Calculated properties

At the rev-vdW-DF2 level, the band of the bend of OH bonded to Si (the 2nd highest in wavenumber of 6 such; one mode per cell) at the reacting site before the step Si-O-H* + HfCl4 → Si-O-HfCl3* + HCl (earlier: SiCl4 binds at O-H and loses Cl as HCl, then H2O replaces the grafted group's Cl with OH, releasing HCl (three times)) on α-cristobalite SiO<sub>2</sub>(101) slab bearing 4.9 single silanols (≡Si-OH) per square nanometer of surface (1.6 nm² cell) (remark: such values missed their lab check in r2SCAN+rVV10) shows a harmonic wavenumber of 1075 cm-1.